First-principles data

Task: estimate the DFT-LDA result for Rb$_{2}$Cu$_{2}$Mn$_{2}$TeS$_{3}$ [C2, No. 5] (remark: not the ground state; doubtful: it includes the strain energy of another functional's geometry).
Answer: mixing enthalpy with respect to I$\bar{4}$m2 RbCuMnTe$_{2}$ and I$\bar{4}$m2 RbCuMnS$_{2}$ 23.04 meV per atom